Calculated properties

Ga3Al2Sb3Bi2 (R3m)
functional: GGA-PBEsol
cell parameter a: 4.393 Å
unit cell dimension c: 53.80 Å
ρ_calc: 5.799 g/cm^3
mean NN distance: 2.677 Å
smallest first-neighbour distance of gallium: 2.652 Å
maximum first-shell bond length around gallium: 2.733 Å

hexagonal NaZn2 (P6/mmm, no. 191)
functional: r²SCAN
remark: without LO-TO splitting
highest optical phonon frequency at Γ: 200 1/cm

monoclinic ordered Sc0.25Al0.75N (Cm, no. 8), in the GaAl3N4 lattice
functional: HSE03
calculated E_g^dir: 5.249 eV

Ti2N2O (Cmc21), +3.6% shear strain between [100] and [001]
functional: GGA-PBE
mean NN distance: 1.859 Å
smallest first-neighbour distance of titanium: 1.825 Å
maximum first-shell bond length around titanium: 1.934 Å

Hf3Ti2N5 (R-3m), -1% uniaxial strain along [0001]
functional: GGA-PBEsol
average volume per atom: 10.5 Å³ per atom

tetragonal ZnGeSi2N4 (I-4, no. 82)
functional: PET-OMat-S (machine-learned potential)
lowest optical phonon frequency at Γ (imaginary shown as negative): 153.6 1/cm

SbNi2AlO6 (R3), -1% biaxial strain in the (0001) plane
functional: GGA-PBE
magnetic moment: 0.00 μB per atom

hexagonal Cd2Bi (P6/mmm, no. 191)
functional: r²SCAN
density of electronic states g(E) within roughly 0.2 eV on either side of the Fermi level: 0.441 states/eV per atom
mean Fermi velocity ⟨v_F⟩: 9.930 10⁵ m/s

rorisite (CaFCl) (P4/nmm, no. 129)
functional: GGA-PBE
stiffness matrix element C33: 42.94 GPa
stiffness matrix element C44: 27.70 GPa
Poisson's ratio (Hill): 0.292
isotropic aggregate V_P: 5.080 km/s
S-wave velocity of the polycrystalline material: 2.753 km/s
elastic-constant Debye temperature T_D: 350.9 K

orthorhombic ordered Na0.25Rb0.75H (Fmm2, no. 42)
functional: r²SCAN
remark: doubtful
m_h* (harmonic average over directions): 1.903 m_0

trigonal WSi3C4 (P3m1, no. 156), under biaxial strain of +1.5% in the (0001) plane
functional: GGA-PBE
calculated E_gap: 0.00 eV

ZrSe2 (P63/mmc)
functional: rVV10
average volume per atom: 26.2 Å³ per atom

RuMnCl6, sheet
functional: RPBE
remark: doubtful
ionization potential (IP): 5.98 eV

tetragonal Sr2MnCoO6 (P4/mmm, no. 123), -3% uniaxial deformation along [110]
functional: SevenNet-l3i5 (machine-learned potential)
average volume per atom: 11.9 Å³ per atom

monoclinic ordered Mg0.2Cd0.8O (Cm, no. 8), +1% uniaxial deformation along [010]
functional: HSE03
calculated E_gap: 1.30 eV

half-Heusler ZrCoAs
functional: WC
remark: doubtful
electron effective mass m*: 1.12 m_0

tetragonal KCu4Se3 (P4/mmm, no. 123)
functional: MACE-MPA-0 (machine-learned potential)
average volume per atom: 20.4 Å³ per atom

NaIF2 (R-3m)
functional: GGA-PBEsol
calculated E_gap: 2.44 eV

Hf3Zr3N4O6 (Cm)
functional: GGA-PBEsol
remark: doubtful
m_h* (harmonic average over directions): 1.343 m_0

Ta3Ga2 (P4/mbm)
functional: GGA-PBEsol
density of electronic states g(E) within roughly 0.2 eV on either side of the Fermi level: 0.316 states/eV per atom

3C-carborundum, -1.5% uniaxial deformation along [001]
functional: LDA
remark: doubtful: the result may have an error that comes from the set-up or the analysis
electron effective mass m*: 0.30 m_0
expt.: unstrained SiC (zincblende, F-43m): electron mass 0.31 m_e

trigonal ordered Si0.5Sn0.5 (P3m1, no. 156)
functional: GFN1-xTB (tight binding)
average volume per atom: 27.3 Å³ per atom

tetragonal Sr3ZrRuO7 (I4mm, no. 107)
functional: r²SCAN
density of electronic states g(E) within roughly 0.4 eV on either side of the Fermi level: 0.185 states/eV per atom
spin polarization around the Fermi energy: -80.28 %
maximum site-projected spin moment: 1.593 μ_B

trigonal zirconium disulphide (P-3m1, no. 164)
functional: PBE+D3(BJ)
E − E(P42/nmc): -174.6 meV/atom